{"compound": "Si substituting for Al at the Σ5 (310)[001] symmetric tilt grain boundary in CsCl-type NiAl", "system": "most stable site, one solute atom per 0.78 nm²", "method": "DFT-r2SCAN", "minimum Si-Ni distance from the solute [angstrom]": 2.31, "minimum Si-Al distance from the solute [angstrom]": 2.50, "Voronoi cell volume of the Si solute [Å³]": 12.1}
{"compound": "Si substituting for Al at the coincidence interface of NiAl(110) with Ru(0001)", "system": "most stable site, one solute atom per 0.93 nm², matched at 8:15 surface cells, rotated by 30°, Ru strained by -0.2% and -2.2%", "method": "DFT-r2SCAN", "remark": "an idealized interface, with no sites tried inside the Ru", "minimum Si-Ni distance from the solute [angstrom]": 2.34, "minimum Si-Ru distance from the solute [angstrom]": 2.38, "minimum Si-Al distance from the solute [angstrom]": 2.74, "QTAIM charge of the Si solute [e]": 0.35, "Voronoi cell volume of the Si solute [Å³]": 11.8}
{"compound": "Si substituting for Ni at the coincidence interface of NiAl(110) with Ta-terminated WC-type TaN(0001)", "system": "most stable site, one solute atom per 1.51 nm², matched at 13:20 surface cells, rotated by 16.1°, TaN strained by 1.5% and -0.6%", "method": "DFT-r2SCAN", "remark": "an idealized interface, with no sites tried inside the TaN", "minimum Si-Ni distance from the solute [angstrom]": 2.35, "minimum Si-Al distance from the solute [angstrom]": 2.54, "minimum Si-Ta distance from the solute [angstrom]": 2.55, "Voronoi cell volume of the Si solute [Å³]": 13.4}